Br4Cl3Cr3S (No. 156)
functional: r²SCAN+U+rVV10
effective density of states at the valence band edge at 300 K: 2.9e+20 cm^-3
VB1–VB2 splitting in the spin channel of the VBM: 0.00 eV
ΔE to VB top of opposite spin: 0.27 eV

F5IrK (No. 15)
functional: r²SCAN
c-axis hole mass m_h,c: 1.9 m0
effective hole mass m_h along the reciprocal axis a*: 47 m0